{"compound": "an antiparallel bilayer of HfS2 on H-MoTe2 with its upper layer shifted 5/12 of the cell's long diagonal from AbA AcB stacking", "system": "sites lettered from the bottom, anions in capitals, strained to a common lattice, AbA BaC is at 1/3", "method": "r2SCAN+rVV10", "remark": "not checked against measurements; rough, as the gap is nearly or fully closed", "energy relative to AbA BaC stacking [meV per unit cell]": 6.15, "interlayer spacing between the facing atomic planes [Å]": 3.394, "electrostatic potential step (vacuum above minus below) [mV]": -115.8}